Simulation summary

non-crystalline InGaZnO4, O atom (bonded to 2 In and 1 Ga; 3.63 Å from the defect) at an O vacancy (charge +2; the missing O was bonded to 1 Ga and 2 Zn; nearest metals Zn at 2.6 Å, Zn at 2.8 Å, Zn at 2.9 Å, Ga at 2.9 Å and Ga at 3.5 Å) / HSE06 on r2SCAN geometries (remark: such values missed their lab check; a learned potential made the glass) / quadrupole coupling C_Q of ¹⁷O 5.77 MHz